Simulation summary

According to PBEsol, Ag2GaInS4 [I-4] (remark: without LO-TO splitting) has a highest Γ-point phonon frequency of 335 cm-1.

According to HSE06, HfSi5C4Ge2 [P3m1] has a DOS near E_F (about ±0.4 eV) of 0.179 states/eV per atom.

At the r²SCAN level, LuGeBi [Cmcm] shows a DOS near E_F (about ±0.2 eV) of 0.342 states/eV per atom.

At the PBEsol level, CaS3 [Aea2] (-0.75% biaxial strain in the (001) plane) shows a min. optical phonon freq. at Γ (imag. as negative) of -38.42 cm-1.

At the r²SCAN level, ScRuCoIn [F-43m] shows a formation energy per atom of -0.2 eV atom⁻¹.

At the PBEsol level, vanadium diselenide [P63mc] (at the lattice parameters of VS2) shows a DOS near E_F (about ±0.2 eV) of 0.764 states/eV per atom.

At the PBEsol level, Mg2CdO3 [P-3m1] (at 4 gigapascals) (remark: without LO-TO splitting) shows a highest Γ-point phonon frequency of 592 cm-1.

According to HSE06+D3, SnTeS4 [C2/m] has a density ρ of 4.292 g/cm³, a mean nearest-neighbour (NN) spacing of 2.578 Å, a unit-cell parameter a of 13.75 Å, a lattice parameter b of 3.705 Å, a lattice constant c of 6.444 Å and a lattice angle β of the conventional cell of 118.0 deg.

According to WC, SnGeSi8 [Cm] (remark: doubtful: it includes the strain energy of another functional's geometry) has a formation energy per atom of 0.0 eV atom⁻¹.

According to HSE06, BeCdGeS3O [P1] has a calculated minimum direct energy gap of 3.118 eV.

At the SevenNet-0 (machine-learned potential) level, Cs2HgSe [Fm-3m] shows a formation energy per atom of -0.7 eV atom⁻¹.

At the GW (G₀W₀@r²SCAN) level, InGaAl2N4 [I-42m] (-1.2% (001) biaxial strain) shows a calculated bandgap energy of 3.4 eV.

At the r²SCAN level, CaCdCu4O6 [Pmm2] shows a calculated bandgap energy of 0.0 eV.

At the PBEsol level, AlGaPBi [Cc] shows a formation energy per atom of -0.2 eV atom⁻¹.

According to MN12-L, copper (+0.5% (110) biaxial strain) has a DOS near E_F (about ±0.2 eV) of 0.285 states/eV per atom and a ⟨v_F⟩ of 11.46 10⁵ m/s.

At the r²SCAN level, VPt [P21/m] shows a density ρ of 14.57 g/cm³, a mean nearest-neighbour (NN) spacing of 2.664 Å, a unit-cell parameter a of 2.681 Å, a lattice parameter b of 4.377 Å, a lattice constant c of 4.778 Å and a lattice angle β of the conventional cell of 90.00 deg.

At the PBEsol level, Pd4AuSn [C2] shows a compression modulus of 180 GPa.

According to MS-PBEl, LuSc3C2Cl4 [Pm] (remark: doubtful: it includes the strain energy of another functional's geometry) has an excess enthalpy over a mechanical mixture of R-3m Lu2CCl2 and R-3m Sc2CCl2 of 3.951 meV per atom.

At the PET-MAD-S 1.6 (machine-learned potential) level, InTaO4 [C2/m] (+1.5% uniaxial strain along [010]) shows a strain energy of 2.232 meV per atom and a tension-positive uniaxial stress of 3.368 GPa.

According to r²SCAN, V4As2CN [P-3m1] has a formation energy per atom of -0.7 eV atom⁻¹.

At the PBEsol level, Gd3GaO [Pm-3m] (-3.6% uniaxial strain along [001], other dimensions held) (remark: not the ground state; without LO-TO splitting) shows a highest Γ-point phonon frequency of 501 cm-1.

At the SevenNet-l3i5 (machine-learned potential) level, Ga4NP2Sb [R3m] (at the lattice parameters of Ga4NP2As) (remark: without LO-TO splitting) shows a highest Γ-point phonon frequency of 473 cm-1.

At the HSE06 level, Zr2MoTiSi4 [Pm] (remark: doubtful: it includes the strain energy of another functional's geometry) shows a formation energy per atom of -0.7 eV atom⁻¹.

According to PBEsol, Sr2AsBr [R-3m] (+3.6% (0001) biaxial strain, out-of-plane dimension fixed) has a strain energy of 19.50 meV per atom and an average in-plane stress (σ_xx + σ_yy)/2 (tensile > 0) of 2.530 GPa.

At the HSEsol level, Ti6Nb3Ni2Pd [Cmmm] shows a V/N of 15 Å^3/atom.

At the PBEsol level, MgSc2Ir [P4/mmm] shows a formation energy per atom of -0.5 eV atom⁻¹.

According to rVV10, In2Ga2TeS5 [Cm] has an electron band mass of 0.13 m_0.

At the r²SCAN level, BaWS4 [I41/a] shows an electron band mass of 1.07 m_0.

At the HSE06 level, In3Ga2Al2As7 [R3m] shows a calculated bandgap energy of 1.0 eV.

According to PBEsol, AgGa7 [Fm-3m] has a DOS near E_F (about ±0.2 eV) of 0.332 states/eV per atom.

According to HSE06, RbKZnSn [P21/m] (+3.6% (001) biaxial strain) has a unit-cell parameter a of 7.043 Å, a lattice parameter b of 6.731 Å, a lattice constant c of 6.990 Å, a density ρ of 3.245 g/cm³, a mean nearest-neighbour (NN) spacing of 3.201 Å and a shortest Rb–X distance (X in the first shell) of 3.822 Å.

At the optB88-vdW level, Ag5In [P-62m] shows a V/N of 18 Å^3/atom.